Computed values

Task: estimate the r2SCAN+rVV10 result for orthorhombic In$_3$Ni$_3$Rh$_3$ScY$_2$ [Imm2, orthorhombic] (-0.5% biaxial strain in the (010) plane).
Answer: D(E) averaged from about 0.4 eV below to about 0.4 eV above E$_F$ 0.619 states/eV per atom, E$_{strained}$ − E$_{unstrained}$ 0.541 meV/atom and mean in-plane stress σ$_∥$ (positive = tensile) -1.085 GPa